With r2SCAN+rVV10, we obtain for pyridine adsorbed on bare Mo(110) (coverage 0.89 per nm², intact) (remark: this method missed its lab check) an adsorption energy (negative if bound) of -3.17 eV.
Calculations on a free-standing (11-20) film of 16 cation layers cut from wurtzite (P63mc) AlN (bare) with r2SCAN+rVV10 (remark: not checked against measurements) yield an effective coordination number in cation layer 1 (counted from the surface, mean of both faces) of 3.0, an effective coordination number in cation layer 2 (counted from the surface, mean of both faces) of 4.0, an effective coordination number in cation layer 3 (counted from the surface, mean of both faces) of 4.0, an effective coordination number in cation layer 4 (counted from the surface, mean of both faces) of 4.0, an effective coordination number in cation layer 5 (counted from the surface, mean of both faces) of 4.0 and an effective coordination number in cation layer 6 (counted from the surface, mean of both faces) of 4.0.
With r2SCAN meta-GGA, we obtain for a Zn atom (bonded to 5 O; 2.62 Å from the defect) at interstitial H (charge -1; as H on metal; nearest metals Zn at 1.6 Å, Zn at 2.0 Å, Zn at 2.6 Å, Ga at 3.1 Å and Ga at 3.2 Å) in low-density a-InGaZnO4 (ρ = 5.53 g/cm³) (remark: not checked against measurements; a learned potential made the glass; usually not the lowest form at this charge; without the cell's charged background, about 0.2 eV higher per unit of positive charge; with the core hole its sign may differ) an initial-state Zn 1s binding-energy shift (relative to its element's mean in the defect-free film) of -0.71 eV and an initial-state Zn 1s binding-energy shift (relative to the same atom without the defect) of 0.01 eV.
Calculations on a gallium–nitrogen divacancy in GaN (charge +1, spin 1/2, about C1 symmetry, nucleus: Ga with 4 N at 1.93 to 1.96 Å, 1.93 Å from the atom with the most spin) with HSE06 hybrid DFT yield a quadrupole coupling eQVzz/h of ⁶⁹Ga of 14.4 MHz, a field-gradient asymmetry η of 0.23, a net spin on the atom (in its Voronoi cell) of -0.006 electrons, a net s spin on the atom (in its PAW sphere) of -0.006 electrons, a net p spin on the atom (in its PAW sphere) of -0.012 electrons and a net d spin on the atom (in its PAW sphere) of 0.008 electrons.
With r2SCAN+rVV10, we obtain for ilmenite-type RbTaO3 (stress-free, space group R-3) (remark: not checked against measurements; the ilmenite-type cell's phonons weren't tested) a mean bond length of Rb of 2.883 Å, an effective coordination number of Rb of 7, a mean bond length of Ta of 1.990 Å and an effective coordination number of Ta of 5.9.
With DFT (PBEsol), we obtain for Hf0.5Zr0.5O2 in the polar orthorhombic Pca2_1 structure with Y replacing 6.25% and Ti replacing 3.12% of the cations, charge-balanced by vacancies on 1.56% of the O sites (stress-free, one quasi-random Zr15Hf14Y2TiO63 cell, uniform polarization reversal through the tetragonal structure) (remark: the same calculation in r2SCAN+rVV10 missed its lab check; real films switch at far lower fields) an intrinsic coercive field from the path's steepest slope (forward) of 9.5 MV/cm and an intrinsic coercive field from the path's steepest slope (backward) of 10.0 MV/cm.
With r2SCAN meta-GGA, we obtain for fluorine substituting for arsenic in GaAs (charge +2, F relaxed off the site) an on-site force constant of F (softest direction) of 1.8 eV/Å², an on-site force constant of F (intermediate direction) of 3.0 eV/Å² and an on-site force constant of F (stiffest direction) of 4.6 eV/Å².
Calculations on the reaction Ru(tmm)(CO)3 → Ru(tmm)(CO)2* + CO* (Ru(tmm)(CO)3 = tricarbonyl(trimethylenemethane)ruthenium) at a full inhibitor layer of pyridine (bound by pyridine → C5H4N* + ½ H2; 4.7 per nm²) on bare W(110) (1.48 nm² cell) with r2SCAN+rVV10 (remark: an unconfirmed saddle; the inhibitors move aside, over an unknown barrier) yield a reacting Ru-C distance at the transition state of 2.91 Å and a reacting C-W distance at the transition state of 4.29 Å.
With r2SCAN meta-GGA, we obtain for manganese substituting for hafnium in baddeleyite-type HfO2 (net spin 3 μB at charge 0 and 4 μB at charge -1) a mass-weighted displacement ΔQ between the charge states (0/-1) of 2.41 amu^½ Å and a largest displacement of an atom between the charge states (0/-1) of 0.22 Å.
With LAK + Boltzmann transport, we obtain for C49 TiSi2(001) with a flat, clean surface (primitive surface cell) (remark: the same calculation in r2SCAN missed its lab check on pure metals) a diffuseness 1 - p of electron scattering (share of drift momentum lost, 0 if specular) of 0.239, an added resistivity times thickness per surface of a thick film (averaged over current directions) of 15.87 μΩ cm nm, an added resistivity times thickness per surface of a thick film (current along [100]) of 16.64 μΩ cm nm, an added resistivity times thickness per surface of a thick film (current along [010]) of 15.07 μΩ cm nm, a diffuseness 1 - p of electron scattering (share of drift momentum lost, 0 if specular) (before relaxation) of 0.228 and an added resistivity times thickness per surface of a thick film (if it were fully diffuse) of 66.36 μΩ cm nm.
With PBE0-D3(BJ)/SMD//B3LYP-D4, we obtain for aqueous-phase HF2⁻-induced scission of the silicon–nitrogen bond in SiH3-NHSiH3 (a cluster representing hydrogen-rich nitride or polysilazane) (3 further explicit waters, etchant at 1 mol/L, associative path) (remark: this method missed its lab check) a Gibbs energy of the reactant complex relative to the separated reactants (25 °C) of 24.7 kJ/mol, a Gibbs energy of the first transition state relative to the separated reactants (Si-F forms and H transfer, 25 °C) of 47.4 kJ/mol, a Gibbs energy of the intermediate relative to the separated reactants (adduct, 25 °C) of -6.8 kJ/mol and a Gibbs energy of the product complex relative to the separated reactants (25 °C) of -17.6 kJ/mol.
Calculations on SiF3N(CH3)2* → SiF2N(CH3)2* + F* on the Si-terminated TaSi2(10-12) surface with optB88-vdW//rev-vdW-DF2 (remark: the same calculation in rev-vdW-DF2 missed its lab check; DFT didn't follow the whole path) yield an activation barrier from the adsorbed reactant of 0.62 eV and an energy of the transition state relative to the gas-phase reactant of -0.05 eV.